With DFT-HSE06, we obtain for a sheet of Bi2Se3 an E_vac − E_CBM of 4.88 eV.
With HSE06@PBE, we obtain for a sheet of YTe2I2 an E_vac − E_CBM of 4.31 eV.
Calculations on a sheet of NiI2 with PW91+U yield an E_vac − E_CBM of 4.40 eV.
Calculations on a 2D form of BiSbSe2Te (in-plane strain: +1.5%, biaxial) with DFT-PBEsol yield an E_vac − E_CBM of 4.97 eV.
With LDA+SOC, we obtain for a 2D form of ordered Sn0.375Ge0.625S0.5Se0.5 (remark: doubtful) an E_vac − E_CBM of 4.25 eV.
With PBE+D3(BJ), we obtain for a 2D form of InTe (fixed InSe cell) an E_vac − E_CBM of 3.67 eV.
Calculations on a 2D form of Bi2Te2Se (in-plane strain: +0.8%, biaxial) with PBE0@PBE yield an E_vac − E_CBM of 4.22 eV.
Calculations on a 2D form of BiSb5Se9 (uniaxial ΔL/L0 = +0.8% along the in-plane direction orthogonal to a shortest lattice vector) with WC yield an E_vac − E_CBM of 5.00 eV.